Simulation summary

Task: estimate the HSEsol result for In<sub>2</sub>Al<sub>2</sub>As<sub>3</sub>P in Pmm2 (remark: doubtful: it includes the strain energy of another functional's geometry).
Answer: energy relative to the ordered Fmm2 structure 0.350 meV atom⁻¹

Q: What does TPSS give for Ga<sub>2</sub>Al<sub>2</sub>SbPAs<sub>2</sub> in Ama2 (remark: doubtful: it includes the strain energy of another functional's geometry)?
A: The energy relative to the ordered Fmm2 structure is 12.12 meV atom⁻¹.